1. Hg2Ni2OF6 in Fd-3m, element: Ni: r2SCAN+U+V average linear-response Hubbard U (r2SCAN) 7.18 eV, r2SCAN linear-response inter-site V averaged over the ligands 1.39 eV